First-principles data

According to optB88-vdW//r²SCAN+rVV10, (cyclopentadienyl)tris(dimethylamido)hafnium adsorbed on a full inhibitor layer of 1,2,4-triazole (bound by triazole + OH* → C2H2N3* + H2O; 4.2 per nm²) on OH-terminated amorphous HfO₂ (6.7 OH nm⁻²) (1.19 nm² of surface per supercell) (remark: not checked against measurements; one patch of a glass that a learned potential made) has a molecular adsorption energy (negative if bound) of -1.18 eV.

According to transition-state theory on rev-vdW-DF2//r²SCAN+rVV10, the reaction F* + MoO2Cl2 → MoO2FCl2* (bound by one of its O in the place of that F) on F-terminated TiN(111) (a full F monolayer on the sites of the next N layer) (0.93 nm² periodic slab, gas held at 10 Pa) (remark: this method missed its lab check on sticking probabilities; a higher saddle may lie on the way; includes a rearrangement of the surface; the saddle may be that of another motion) has an activation energy for reaction out of the adsorbed state from the Arrhenius equation at 250 °C of 0.02 eV, a log10 of the surface reaction rate constant relative to the adsorbed state, k in s⁻¹, T = 250 °C of 12.8 and a log10 of forward reaction events per site per second at 250 °C, disregarding the reverse reaction of -0.9.

At the r²SCAN+rVV10 level, the reaction O-H* + Y(MeCp)3 → O-Y(MeCp)2* + MeCpH (Y(MeCp)3 = tris(methylcyclopentadienyl)yttrium) on OH-terminated amorphous SiO₂ (4.1 OH nm⁻²) (1.45 nm² of surface per supercell) (remark: this method missed its lab check on barriers; one patch of a glass that a learned potential made; the slab has a lower form) shows an activation barrier relative to the adsorbed state of 0.54 eV and an energy of the transition state with respect to the separated reactants of -0.87 eV.

At the RPBE//r²SCAN+rVV10 level, the reaction MoO2(acac)2 → C10H13MoO6* + H* (by C-H scission; MoO2(acac)2 = bis(acetylacetonato)dioxomolybdenum) on clean Ru(0001) (1.57 nm² of surface per supercell) (remark: not checked against measurements; a structure isn't fully relaxed) shows an E(adsorbed products) − E(separated reactants), with the surface annealed of -0.61 eV.